Calculated properties

[GGA-PBEsol] Hg3MgSe2Te2 in R3m: formation energy per atom = -0.38 eV/atom
[RPA@r2SCAN] Ag2BaGe3 in P6/mmm, no. 191: formation energy per atom = -0.10 eV/atom